DFT results

| Crystal | Symmetry | Case | Theory | Remark | Result |
|---|---|---|---|---|---|
| LaAlTa2O8 | Cm | neutral Al_Ta (site 2 of 2), 24 atoms per supercell | hybrid DFT (HSE06) | doubtful | total magnetic moment per cell 2 μ_B; highest spin moment of any atom 1.129 μ_B |
| zinc-blende ZnSe | - | Ni_Zn, 12.5% Ni substitution | r2SCAN+rVV10 | - | total magnetic moment per cell 2 μ_B; highest spin moment of any atom 1.304 μ_B |
| InGaAlN3 | Cc | Si_N (next to 1 Al, 2 Ga and 1 In), 16.7% Si substitution | DFT (PBEsol) | doubtful | total magnetic moment per cell 0.314 μ_B; highest spin moment of any atom 0.082 μ_B |
| Zr3TiO8 | P-43m | Nb_Ti, site fraction 1/4 | DFT (r2SCAN) | - | total magnetic moment per cell 1 μ_B |
| W4MoO12 | I4/mmm | vanadium replacing tungsten, site fraction 1/8 | DFT (r2SCAN) | doubtful | total magnetic moment per cell 5.324 μ_B |
| Na2TiF6 (sodium fluorotitanate) | P-31m | neutral Vac_F, 27 atoms per supercell | r2SCAN+D3(BJ)-ATM | - | total magnetic moment per cell 1 μ_B; highest spin moment of any atom 0.559 μ_B |
| AgCu2PS4 | Pmn21 | Te substituting for Cu, 1 in 8 | DFT (r2SCAN) | - | total magnetic moment per cell 1 μ_B; highest spin moment of any atom 0.230 μ_B |
| CoNi4Cu3 | P3m1 | Ag_Cu (next to 3 Co and 9 Cu), 16.7% Ag substitution | DFT (r2SCAN) | doubtful: differences from other cells or methods may come from unequal k-meshes, smearings or other settings | total magnetic moment per cell 8.737 μ_B |
| Pb4S3Te | Cmmm | As_S (site 2 of 2), site fraction 1/12 | hybrid DFT (HSE06) | doubtful | total magnetic moment per cell 0.000 μ_B; highest spin moment of any atom 0.000 μ_B |
| InGaZnO4 | R3m | Ag substituting for In, 1 in 4 | DFT (r2SCAN) | - | total magnetic moment per cell 2 μ_B; highest spin moment of any atom 0.749 μ_B |
| AlBN2 | P-4m2 | neutral Vac_N (next to 2 Al and 2 B), 32 atoms per supercell | WC | doubtful | total magnetic moment per cell 0.500 μ_B; highest spin moment of any atom 0.152 μ_B |
| α-quartz germanium oxide | P3121 | Ni_Ge, 16.7% Ni substitution | DFT-LDA | - | total magnetic moment per cell 4 μ_B; highest spin moment of any atom 1.989 μ_B |
| ferroelectric LiTaO3 | R3c | Te substituting for Ta, 25% Te | MN15-L | - | total magnetic moment per cell 1 μ_B; highest spin moment of any atom 0.276 μ_B |
| Zn5S2Se3 | Cm | Ga_Zn (site 3 of 3), site fraction 1/15 | optB86b-vdW | doubtful: the moment doesn't fit the electron count, so bands are partly filled on this k-mesh | total magnetic moment per cell 0.554 μ_B; highest spin moment of any atom 0.147 μ_B |
| Y4AlSiNO8 | P21/c | C_N, site fraction 1/4 | MVS | - | total magnetic moment per cell 1.006 μ_B; highest spin moment of any atom 0.365 μ_B |
| LaCoO3 (lanthanum cobalt oxide) | R-3c | neutral Vac_O, 40 atoms per supercell | r2SCAN+rVV10 | - | total magnetic moment per cell 14 μ_B; highest spin moment of any atom 2.138 μ_B |
| LaSi2TaO8 | I-4 | neutral Ta_Si (site 2 of 2), 24 atoms per supercell | LMBJ | - | total magnetic moment per cell 1 μ_B; highest spin moment of any atom 0.378 μ_B |
| Cs2InF5 | P4/mmm | neutral Vac_F (5-fold site), 32 atoms per supercell | r2SCAN+rVV10 | - | total magnetic moment per cell 1 μ_B; highest spin moment of any atom 0.136 μ_B |
| TiSn3S8 | P-3m1 | Br_S (site 3 of 4), site fraction 1/24 | rev-vdW-DF2 | doubtful: the moment doesn't fit the electron count, so bands are partly filled on this k-mesh | total magnetic moment per cell 0.608 μ_B; highest spin moment of any atom 0.074 μ_B |
| AgCd2AlS4 | I-42m | Hg_Al, site fraction 1/4 | vdW-DF2 | doubtful: the moment doesn't fit the electron count, so bands are partly filled on this k-mesh | total magnetic moment per cell 0.574 μ_B; highest spin moment of any atom 0.055 μ_B |
| MnZnFe4O8 | F-43m | neutral H_i, 28 atoms per supercell | HSE12s | - | total magnetic moment per cell 21 μ_B; highest spin moment of any atom 4.134 μ_B |
| HgZn4Te5 | I-4m2 | Bi_Te (site 1 of 3), site fraction 1/25 | DFT (r2SCAN) | doubtful | total magnetic moment per cell 0.286 μ_B; highest spin moment of any atom 0.046 μ_B |
| 6H-zinc(II) sulfide | - | neutral Vac_Zn (site 2 of 3), 36 atoms per supercell | DFT-LDA | doubtful | total magnetic moment per cell 0.000 μ_B |
| BaSr3Zr4O12 | Pm | neutral Vac_Sr (site 1 of 3), 40 atoms per supercell | r2SCAN+rVV10 | - | total magnetic moment per cell 2 μ_B; highest spin moment of any atom 0.200 μ_B |